Calculated properties

Calculations on tetragonal Mn<sub>2</sub>P (I4/mcm, no. 140) with SCAN+rVV10 yield a N(E) within ~0.4 eV of E<sub>F</sub> of 1.024 states/eV per atom.
Calculations on monoclinic WMo<sub>10</sub> (C2/m, no. 12) with DFT-PBEsol yield a N(E) within ~0.4 eV of E<sub>F</sub> of 0.642 states/eV per atom.
With DFT-PBEsol, we obtain for monoclinic Bi<sub>4</sub>GeSe<sub>3</sub> (P2/c, no. 13) a N(E) within ~0.4 eV of E<sub>F</sub> of 0.455 states/eV per atom.
With HSE06+D3(BJ), we obtain for hexagonal NbRe<sub>3</sub>S<sub>4</sub>Se<sub>4</sub> (P-6m2, no. 187) a N(E) within ~0.4 eV of E<sub>F</sub> of 0.443 states/eV per atom.
With r2SCAN+D4, we obtain for BaLa5S8 (I-4) a N(E) within ~0.4 eV of E<sub>F</sub> of 0.604 states/eV per atom.
With DFT-HSE06, we obtain for tetragonal FePdCu<sub>2</sub> (I-4m2, no. 119) (parallel (FM) spin order) a N(E) within ~0.4 eV of E<sub>F</sub> of 0.273 states/eV per atom, a spin polarisation of the electronic states near the Fermi level of -22.43 % and a maximum local spin moment of 3.358 Bohr magnetons.
Calculations on Ba2Os2O7 (Fd-3m) with MS0 yield a N(E) within ~0.4 eV of E<sub>F</sub> of 0.711 states/eV per atom.
Calculations on rhombohedral InGa<sub>5</sub>BSb<sub>7</sub> (R3m, no. 160) with DFT-PBEsol yield a N(E) within ~0.4 eV of E<sub>F</sub> of 0.078 states/eV per atom.